Computed values

## amorphous multicomponent oxide with In, Ga and Zn cations in a mole ratio of 1:3:2, O atom (bonded to 1 In and 2 Ga; 2.45 Å from the defect) at an O vacancy holding one H (charge +1; as H on metal; the missing O was bonded to 2 In and 1 Ga; nearest metals Ga at 1.8 Å, In at 2.1 Å, In at 2.2 Å, Ga at 3.1 Å and Ga at 3.2 Å)
r²SCAN results
remark: such values missed their lab check; a learned potential made the glass
C_Q(¹⁷O): 5.89 MHz
quadrupolar asymmetry parameter ηQ: 0.30

## single C impurity on a subsurface Ni site 3.4 Å deep in ferromagnetic Ni(100), C displaced from the lattice site after relaxation
r²SCAN+rVV10 on rescaled rev-vdW-DF2 geometries results
remark: the same calculation in rev-vdW-DF2 missed its lab check on pure metals
substitution energy with C referenced to gas-phase CH₄ minus 2 H₂ and Ni to ferromagnetic bulk Ni: 3.54 eV
impurity segregation energy, E(this site) − E(same site type 5.2 Å deep): -0.02 eV

## TS1 of Si-N scission by HCl(aq) (silicon nitride modeled as the cluster SiF₃-NHSiH₃), 3 further explicit waters, etchant at 1 mol/L, its parts already together, associative path; at this point: Si-O forms
ωB97M-V/SMD//B3LYP-D4 results
Wiberg index of the scissile Si–N bond to the leaving group: 0.84
IAO-derived charge of the silicon center: 2.02 e
leaving N atom charge (IAO): -1.20 e
WBI(Si–O, forming): 0.20

## shorted SrIrO₃(001)/KNbO₃(001)/SrIrO₃(001) MFM stack (tetragonal P4mm ferroelectric, IrO₂ electrode termination), 17 cation planes with KO outermost, SrIrO₃ (Pm-3m perovskite) strained to the film's in-plane cell, sharp-interface monodomain model
r²SCAN+rVV10 results
remark: not checked against measurements
bulk-normalized out-of-plane polarization at the film's midplane: 55 %

## interstitial N at the coincidence interface of B20 CoSi(001) with O-terminated α-quartz SiO2(0001), preferred site, area per solute 1.54 nm², surface cell ratio 8:7, relative rotation 0°, residual SiO₂ strain 2.9% / 1.8%
r²SCAN results
remark: an idealized interface, with no sites tried inside the SiO2; the partner has distorted; the host has moments that may be an artifact; the interface was relaxed in a higher electronic state
d_min(N-Si) at the N solute: 1.75 Å
d_min(N-Co) at the N solute: 1.85 Å
Q_Bader(N solute): -1.66 e
μ_Hirshfeld(N solute): 0.08 μ_B
Voronoi volume of the N solute: 9.0 Å³

## gaseous [GaH2(NH2)]2
PBE0-D3(BJ) results
Ga-H bond length (central atom to ligand): 1.554 Å
Ga-N bond length (central atom to ligand): 2.010 Å
q(Ga) of the central atom, IAO: 0.58 e
QTAIM charge on the central Ga: 1.37 e
intramolecular distance between the two central atoms: 2.931 Å

## Ru(CH₃)(CO)₂* fragmentation step giving Ru(CO)₂* + CH₃* on an Ru(0001) slab
harmonic transition-state theory on rev-vdW-DF2 results
remark: this method missed its lab check on barriers; no saddle, as the path falls straight to the products
log10 of the forward rate coefficient in s⁻¹ at 200 °C: 7.2
log10 of the forward rate coefficient in s⁻¹ at 300 °C: 8.2
log10 of the forward rate coefficient in s⁻¹ at 400 °C: 8.9
log10 kb (s⁻¹ per site, unit coverages) at 300 °C: 5.2

## amorphous In-Ga oxide (In:Ga = 1:5), In atom (neighbours O at 2.10, 2.14, 2.16, 2.16, 2.17 and 2.34 Å; nearest metal Ga at 2.95 Å; 4.62 Å from the defect) at an O vacancy (charge +1; the missing O was bonded to 3 Ga; nearest metals Ga at 1.5 Å, Ga at 2.4 Å, Ga at 2.7 Å, Ga at 2.8 Å and Ga at 3.1 Å)
r²SCAN results
remark: a learned potential made the glass; it may ionize in a larger cell; this form is never the stable one in HSE06
integrated s spin density within the atom's PAW sphere: 0.011 electrons
on-site p spin magnetisation within the PAW radius: 0.004 electrons
local d spin magnetization in the PAW sphere: 0.001 electrons

## gaseous Fe(CO)4(NCMe), name: (acetonitrile)tetracarbonyliron
binary-encounter-Bethe (BEB) theory on Hartree-Fock orbitals with an ωB97M-V threshold results
remark: not checked against measurements; its ionization threshold is unsure; Hartree-Fock's electronic state may differ from DFT's
total ionisation cross section σ_ion for 8 eV electrons: 0.227 Å²
total ionisation cross section σ_ion for 10 eV electrons: 0.725 Å²
total ionisation cross section σ_ion for 12 eV electrons: 1.17 Å²
total ionisation cross section σ_ion for 15 eV electrons: 1.91 Å²
total ionisation cross section σ_ion for 20 eV electrons: 4.49 Å²
total ionisation cross section σ_ion for 30 eV electrons: 10.5 Å²

## unsupported (11-20) nanosheet of 16 cation layers taken from the wurtzite polymorph of AlN (P6_3mc), no adsorbates
r²SCAN+rVV10 results
remark: not checked against measurements
distance between cation planes 7 and 8, counting inward from the surface (average of top and bottom faces): 1.551 Å
distance between cation planes 8 and 9, counting inward from the surface (average of top and bottom faces): 1.552 Å

## gas-phase reaction Ni(acac)2 → Ni(acac) + acac, acac: acetylacetonate
PBE0-D3(BJ) results
remark: not checked against measurements; a ground state's spin is unsure
ΔHr(T = 298 K): 360.3 kJ mol⁻¹
entropy change of the reaction at 298 K and 1 bar: 229 J/(mol K)

## germanium-I, substitutional lithium (Li_Ge), net charge -3, off-centre Li in the optimised geometry, akin to an interstitial with an adjacent vacancy, scattering by mobile carriers omitted
PBEsol (partly with r²SCAN force constants) + T-matrix and Boltzmann transport results
remark: the same calculation in r2SCAN missed its lab check on dopants that give free carriers; rough, as its electronic state depends on the k-points; the host's gap nearly or wholly closes in this functional; rough, as a distortion around the defect is nearly unstable; the force constants are rough; sensitive to a small gap between the defect's levels
defect concentration for a 10% reduction in lattice thermal conductivity at 300 K: 2.9e+18 per cm³
defect concentration for a 50% reduction in lattice thermal conductivity at 300 K: 4.4e+19 per cm³